Simulation summary

| Formula | Symmetry | Case | Method | Remark | Result |
|---|---|---|---|---|---|
| Fe<sub>3</sub>GeSn | R-3m | (10-11) slab, 4.2 Å film | DFT (PBEsol) | - | workfunction 4.64 eV |
| beta-Sr2SiO4 | P21/c | Ag substituting for Sr (8-fold site), 1 in 8 | hybrid DFT (HSE06) | doubtful: it includes the strain energy of another functional's geometry | energy of substitution 7.69 eV |
| InPb<sub>3</sub>Zr<sub>5</sub> | P6<sub>3</sub>/mcm | Sn at the In position, 1 in 4 | SOGGA | - | average DOS within approximately ±0.4 eV of the Fermi level 0.646 states/eV per atom |
| HfVS2Se2 | C2/m | sheet, 1 layer | DFT (PBEsol) | - | average DOS within approximately ±0.2 eV of the Fermi level 0.441 states/eV per atom; spin polarisation of the electronic states near the Fermi level 84.61 %; largest on-site spin moment 1.438 μB |
| Bi<sub>2</sub>Ga<sub>2</sub>Sn | I4/mmm | - | MACE-MPA-0 (machine-learned potential) | - | lowest optical-branch frequency at the BZ center (negative for an imaginary mode) 28.83 cm⁻¹ |
| AuBi<sub>4</sub>Pd | P2<sub>1</sub>/c | (010) slab, 10.2 Å film | r2SCAN+SOC | doubtful: it includes the strain energy of another functional's geometry | surface formation energy 0.36 J/m^2 |
| Ba<sub>2</sub>FeLaO<sub>6</sub> | Fm-3m | Rb at the Ba position, 1 in 8 | DFT (r2SCAN) | not the ground state | lattice parameter a 8.396 Å; mean dopant–neighbour distance over the 12 closest atoms 3.053 Å; lattice volume change on a per-atom basis 0.186 % |
| GeTi<sub>2</sub> | I4/mcm | Al at the Ge position, 1 in 8 | DFT (r2SCAN) | - | average DOS within approximately ±0.4 eV of the Fermi level 0.639 states/eV per atom |
| Ir<sub>2</sub>NiSc<sub>3</sub> | P-3m1 | - | DFT (PBEsol) | - | average DOS within approximately ±0.4 eV of the Fermi level 0.488 states/eV per atom |
| CuPt<sub>8</sub> | I4/mmm | neutral missing Pt atom (next to 2 Cu and 10 Pt), 27-atom cell, Pt-rich | SG4 | doubtful: it includes the strain energy of another functional's geometry | formation enthalpy 1.61 eV |
| Co<sub>2</sub>GaGe | Fm-3m | neutral missing Ga atom, 32-atom cell | PBEsol+DMFT | - | largest local d moment surviving at long times in the paramagnet 0.341 μB; maximum equal-time d-shell moment 1.386 μB |
| ordered Cs<sub>0.75</sub>K<sub>0.25</sub>AgF<sub>3</sub> | P422 | - | DFT-LDA | doubtful: it includes the strain energy of another functional's geometry | ΔH<sub>f</sub> -2.07 eV/atom |